Computed values

WGeSi (001) surface (Cmcm, no. 63), 9.3 Å film
functional: r2SCAN
remark: doubtful: it includes the strain energy of another functional's geometry
γ_surf: 2.09 J/m²

TiGeO4 (I41/a), (001) surface, 10.2 Å film
functional: PBEsol
remark: doubtful: the cells may differ in a second way, such as a distortion that only some of them made, so their differences needn't come from the stated change
γ_surf: 0.40 J/m²

t-HfO2 (100) surface, 5.3 Å film
functional: revPBE
remark: doubtful: it includes the strain energy of another functional's geometry
γ_surf: 1.56 J/m²

MoGeSi (001) surface (Cmcm, no. 63), 7.0 Å film
functional: PBE
γ_surf: 1.83 J/m²